Calculated properties

- amorphous Si$_{3}$N$_{4}$ surface with 4.3 NH$_{2}$ nm⁻² and 4.3 NH nm⁻², tetrakis(dimethylamido)hafnium adsorbed on a full inhibitor layer of acetic acid (bound by AcOH + NH2* → C2H3O2* + NH3; 4.3 per nm²), less one molecule per cell,, 1.16 nm² cell: rev-vdW-DF2//r2SCAN+rVV10 (remark: not checked against measurements; one patch of a glass that a learned potential made; the slab has a lower form) adsorption energy for molecular (undissociated) adsorption, negative if favorable -0.94 eV